Computed values

## CaH₂O₂S₂Sn (P3̄m1)
r2SCAN+rVV10 results
density ρ: 3.38 g/cc
energy above the convex hull of competing phases: 43 meV/atom
E_coh per atom: 4.23 eV atom⁻¹

## Al₂HfMgN₄ (Pc)
r2SCAN, of the electrons alone, at long wavelengths results
refractive index anisotropy (Δn): 0.082
refractive index: 2.194

## ordered Hg₀.₅Cd₀.₅As₂ (Pc)
Meep, on r2SCAN+rVV10 with the gap of HSE06 results
WGP extinction ratio at 365 nm: 28.1 dB
pass-axis transmittance of the wire grid at 365 nm: 66 %

## AsNa₂PrS₃Se (P2₁)
r2SCAN+rVV10 results
remark: 4f levels left out
calculated bandgap: 1.46 eV

## PbPoSn₂Te₂ (I4/mmm)
HSE06 with spin-orbit coupling results
HSE06 Rashba fraction of the CBM spin texture: 0.00 %
ΔE_valley (VBM, HSE06): 0.000 meV
HSE06+SOC band gap indirectness (E_dir − Eg): 0.16 eV

## Mo₄N₃Ta (P6̄m2), (101̄1)-oriented surface
r²SCAN results
surface energy: 2.96 J/m²

## As₂HfTa (P6̄m2), (101̄0)-oriented surface
r2SCAN+rVV10 results
surface energy: 2.16 J/m²

## Be₃Te₈Zn₅ (P4̄), (102)-oriented surface
r²SCAN results
surface energy: 0.35 J/m²